{"formula": "molybdenite (moly disulfide)", "sg": "P63/mmc", "case": "temperature: 300", "xc": "Boltzmann equation in r²SCAN+D4", "isotropically averaged lattice contribution to the thermal conductivity at 300 K (vdW-corrected r2SCAN) [W/m·K]": 68.4, "lattice thermal conductivity along the least conductive direction at 300 K (BTE, r2SCAN) [W/m·K]": 3.77, "lattice thermal conductivity anisotropy ratio κ_max/κ_min at 300 K (BTE, r2SCAN)": 26.72, "mean relative spectral width of the phonon modes at 300 K from Boltzmann transport theory at the r²SCAN level [%]": 0.19, "wave-like tunneling fraction of the lattice thermal conductivity at 300 K from the Boltzmann transport equation with r2SCAN [%]": 0.04, "expt.": "thermal conductivity = 52 W/(m K) (298 K, few-layer)"}
{"formula": "chalcopyrite CuBSe2", "case": "temperature: 300", "xc": "Boltzmann equation in r²SCAN+rVV10", "isotropically averaged lattice contribution to the thermal conductivity at 300 K (vdW-corrected r2SCAN) [W/m·K]": 8, "lattice thermal conductivity along the least conductive direction at 300 K (BTE, r2SCAN) [W/m·K]": 7.72, "lattice thermal conductivity anisotropy ratio κ_max/κ_min at 300 K (BTE, r2SCAN)": 1.10, "mean relative spectral width of the phonon modes at 300 K from Boltzmann transport theory at the r²SCAN level [%]": 1.21, "wave-like tunneling fraction of the lattice thermal conductivity at 300 K from the Boltzmann transport equation with r2SCAN [%]": 2.41}